{"formula": "aqueous oxidation of the Si-Si bond of SiH2(OH)-SiH2PH2 (a cluster model of phosphorus-doped silicon) by HO2⁻", "case": "multistep oxidation in 1 M etchant with 3 extra explicit solvent waters", "xc": "ωB97M-V/SMD//B3LYP-D4", "remark": "this method missed its lab check", "ΔG‡ at 25 °C (maximum rise in G from the reactants or any prior minimum) [kJ mol⁻¹]": 32.7, "log10 of the Eyring rate constant per bond (s⁻¹) at 25 °C and 1 M etchant": 7.1, "log10 k_Eyring (second order, per bond, k in L mol⁻¹ s⁻¹, dilute limit, 25 °C)": 9.3}
{"formula": "Si2Ta", "sg": "P6222, #180", "case": "Cl_i", "xc": "DFT (r2SCAN)", "remark": "not checked against measurements; a host atom left its site as it relaxed", "formation energy relative to the most stable Cl site in the extreme Ta-rich limit, where a native defect has zero formation energy [eV]": 4.91, "formation energy relative to the most stable Cl site in the extreme Si-rich limit, where a native defect has zero formation energy [eV]": 4.14, "E_f − E_f,min for Cl sites at mid-range chemical potentials [eV]": 3.87}
{"formula": "amorphous Si3N4 film surface with NH2 and NH site densities of 4.3 and 4.3 nm⁻², respectively", "case": "bis(2,4-dimethylpentadienyl)ruthenium adsorbed on a full inhibitor layer of acetic acid (bound by AcOH + NH2* → C2H3O2* + NH3; 4.3 per nm²), less one molecule per cell,, 1.16 nm² supercell", "xc": "transition-state theory on r2SCAN+rVV10", "remark": "not checked against measurements; one patch of a glass that a learned potential made; the slab has a lower form; with estimated vibrations", "Arrhenius activation energy Ea,des for desorption of the intact molecule, T = 250 °C [eV]": 0.78, "log10 of the pre-exponential for desorption of the adsorbed molecule without reaction, in s⁻¹, at 250 °C": 18.9, "log10 of the molecular desorption rate constant in s⁻¹ at 150 °C": 9.7, "log10 of the molecular desorption rate constant in s⁻¹ at 250 °C": 11.5, "log10 of the molecular desorption rate constant in s⁻¹ at 350 °C": 12.7}
{"formula": "non-crystalline HfOF2", "case": "reaction Hf* + 4 F* + 3 HBr(g) → Hf vacancy + HfFBr3(g) + 3 HF(g) at a top Hf atom (originally bonded to 6 F), 1.39 nm² surface cell", "xc": "RPBE//r2SCAN+rVV10", "remark": "r2SCAN+rVV10 missed its lab check on which materials etch; one site of one small amorphous model", "overall reaction energy per atom removed [eV]": 1.45}